DFT results

PdCu2Ag intermetallic (P4/mmm, tetragonal) / PET-OMat-S (machine-learned potential) / formation energy -0.05 eV per atom
potassium manganese hydride (KMn2H7) (Cmmm, orthorhombic) / LDA (remark: doubtful: it includes the strain energy of another functional's geometry) / formation energy -0.12 eV per atom
W4Cr3 intermetallic (R-3m, rhombohedral) / HSE06 (remark: doubtful: it includes the strain energy of another functional's geometry) / formation energy 0.58 eV per atom
cerium copper oxide (Ce2CuO4) (I4/mmm, tetragonal) / optB88-vdW (remark: doubtful: it includes the strain energy of another functional's geometry) / formation energy -2.99 eV per atom
iron nickel aluminum boride (Fe2NiAl2B2) (Cmmm, orthorhombic) / r²SCAN (remark: doubtful: it includes the strain energy of another functional's geometry) / formation energy -0.41 eV per atom
NiAg3 intermetallic (P63/mmc, hexagonal) / vdW-DF2 / formation energy 0.17 eV per atom
Al7AsSb6 (I-4m2, tetragonal) / MACE-MPA-0 (machine-learned potential) / formation energy -0.20 eV per atom
Ba2Ag2Te2Se (C2/m, monoclinic) / PET-OMat-S (machine-learned potential) / formation energy -1.09 eV per atom
TiRh5Ni2 (I4/mmm) / PET-OMat-S (machine-learned potential) / formation energy -0.28 eV per atom
Cs2CeI6 (P-3m1) / HSE06 / formation energy -1.62 eV per atom
sodium zinc manganese chloride (Na2ZnMnCl6) (R3, rhombohedral) / PET-OMat-S (machine-learned potential) / formation energy -1.52 eV per atom
LaSc5SiSe3S2 (Cm) / r²SCAN / formation energy -1.81 eV per atom